- Ba1 Mg1 S1 Se1 (Pmm2, #25): r²SCAN+SOC E<sub>mix</sub> (ref. BaMgS<sub>2</sub> and BaMgSe<sub>2</sub>, both Pmmn) 15.45 meV atom⁻¹